compound; symmetry; theory; result
SrMnS2; Cmcm; r2SCAN; "electron mass (along a) 0.61 m_e; electron mass (along b) 1.2 m_e; electron mass (along c) 1.4 m_e"
RbTlS; Pnma; r2SCAN+rVV10; "electron mass (along a) 0.27 m_e; electron mass (along b) 0.94 m_e; electron mass (along c) 6.6 m_e"
V2O5; C2/m; r2SCAN+rVV10; "electron mass (along b) 1.3 m_e; electron mass (at 14° from the normal to the bc plane) 3.6 m_e; electron mass (at 14° from c) 7.6 m_e"
zinc tin phosphide; P-4m2; r2SCAN; "electron mass (in the ab plane) 0.18 m_e; electron mass (along c) 0.21 m_e"
KBiCd2F8; Pmmm; r2SCAN; "electron mass (along a) 0.64 m_e; electron mass (along c) 0.74 m_e; electron mass (along b) 2.1 m_e"
RbTl4Br5; Immm; r2SCAN+rVV10; "electron mass (along b) 0.39 m_e; electron mass (along a) 0.40 m_e; electron mass (along c) 7.3 m_e"
Sr2Ca2Bi2O; I4/mmm; r2SCAN+rVV10; "electron mass (in the ab plane) 0.16 m_e; electron mass (along c) 1.0 m_e"
BaSr4H10; R-3m; r2SCAN; "electron mass (in the ab plane) 0.54 m_e; electron mass (along c) 0.85 m_e"